DFT results

ScGeSbTe4 (Pnma) by AMSET without the carriers' screening of phonons (r²SCAN's bands fitted to HSE06's, with spin-orbit coupling) → hole mobility at 900 K (AMSET) 6 cm²/(V s), maximum p-type power factor at 900 K from AMSET 5.5 μW/(cm K²), Seebeck coefficient calculated with AMSET at 900 K and a hole concentration of 10¹⁹ cm⁻³ 259 μV/K, peak p-type ZT at 900 K with an assumed lattice thermal conductivity 0.39, second-best-axis μ_p at 900 K computed with AMSET 3 cm²/(V s), polar optical phonon scattering rate of holes in the pure crystal at 900 K 237.7 per ps
YRhO3 (Pnma) by r²SCAN → volume 11.4 Å³ per atom